1. TaTi3Si4 (Pmmm), Sb(Si) defect (site 2 of 2), 1/16 substitution: r2SCAN (remark: doubtful: it includes the strain energy of another functional's geometry) substitution energy E_sub 1.00 eV